Computed values

Calculations on the Re<sub>Mo</sub>–Cl<sub>S</sub> complex in 2H-MoS<sub>2</sub> (2H polytype, at the measured lattice, charge 0, atom: Mo with 5 S at 2.39 to 2.41 Å and 1 Cl at 2.49 Å, 2.5 Å from the defect) with r2SCAN ΔSCF (remark: such values missed their lab check, which had only other elements) yield a core-level Mo 3d binding-energy shift (relative to the perfect crystal) of 0.05 eV, an initial-state part of the Mo 3d shift (relative to the perfect crystal) of 0.14 eV and a final-state (screening) part of the Mo 3d shift (relative to the perfect crystal) of -0.09 eV.
Calculations on a Mo atom (bonded to 1 O at 2.23 Å, 9 Mo at 2.65 to 3.32 Å and 1 Al at 2.71 Å; bonded to the added Al; in the electrode's outer plane) at Al on Mo's site (in the electrode's outer plane) in a stack of monoclinic HfO<sub>2</sub>(010) between molybdenum(110) electrodes with LAK ΔSCF on r2SCAN geometries (remark: atoms' shifts narrowly missed their lab check; one small model of the interface) yield a core-level Mo 3d binding-energy shift (relative to the same atom without the defect) of -0.15 eV.